Calculated properties

Crystal	Symmetry	Functional	N(E) within ~0.2 eV of E_F [states/eV per atom]
trigonal MgLaNi2Bi2	P-3m1	SCAN	0.565